{"formula": "Ba₂Pd₆BSb", "sg": "C2/m", "case": "neutral interstitial B, supercell of 30 atoms", "xc": "BEEF-vdW", "remark": "doubtful: the average over energy may be far from the value at the Fermi level itself, and can even change the other way", "density of states within about 0.4 eV of the Fermi level [states/eV per atom]": 0.477}
{"formula": "1T-NbSe2", "sg": "P-3m1", "xc": "GFN1-xTB (tight binding)", "density of states within about 0.4 eV of the Fermi level [states/eV per atom]": 1.032}
{"formula": "HfPt₂S₂Se₄", "sg": "P3m1", "case": "neutral S-site vacancy (next to 3 Hf), supercell of 36 atoms", "xc": "rVV10", "density of states within about 0.4 eV of the Fermi level [states/eV per atom]": 0.296}
{"formula": "Hf₅Te₄", "sg": "I4/m", "case": "Sb substituting for Hf (12-fold site), 1 in every 15 substituted", "xc": "SOGGA", "density of states within about 0.4 eV of the Fermi level [states/eV per atom]": 0.507}
{"formula": "Ti₃Cr₂Si₃", "sg": "P6₃/mcm", "case": "vanadium substituting for Ti, 1 in every 12 substituted", "xc": "PBEsol", "density of states within about 0.4 eV of the Fermi level [states/eV per atom]": 0.819}
{"formula": "Ca₂AuCuP₂", "sg": "P-6m2", "case": "neutral P-site vacancy (next to 3 Cu), supercell of 24 atoms", "xc": "r2SCAN", "density of states within about 0.4 eV of the Fermi level [states/eV per atom]": 0.272}
{"formula": "τ4-FeAl₃Si₂", "sg": "Pbcn", "case": "Bi substituting for Si, 1 in every 8 substituted", "xc": "HSE06", "density of states within about 0.4 eV of the Fermi level [states/eV per atom]": 0.175}
{"formula": "La2Zn4Al3Si", "sg": "C222", "case": "Au substituting for Zn (site 2 of 3), 1 in 12", "xc": "r2SCAN", "density of states within about 0.4 eV of the Fermi level [states/eV per atom]": 0.281}
{"formula": "Ta₂WMo", "sg": "F-43m", "case": "Ag substituting for Mo, 1 in every 8 substituted", "xc": "HSE06", "density of states within about 0.4 eV of the Fermi level [states/eV per atom]": 0.595}
{"formula": "zeta′-Au₅Sn", "case": "Y substituting for Au (next to 10 Au and 2 Sn), 1 in every 20 substituted", "xc": "mBEEF", "density of states within about 0.4 eV of the Fermi level [states/eV per atom]": 0.308}
{"formula": "TiNi₂CuAl₂", "sg": "Amm2", "xc": "HSE06", "density of states within about 0.4 eV of the Fermi level [states/eV per atom]": 0.493}
{"formula": "Pd₃Sb₂S₂", "sg": "I2₁3", "case": "neutral Pd on the Sb site, supercell of 28 atoms", "xc": "r²SCAN+SOC", "remark": "doubtful: the cells may differ in a second way, such as a distortion that only some of them made, so their differences needn't come from the stated change", "density of states within about 0.4 eV of the Fermi level [states/eV per atom]": 0.328}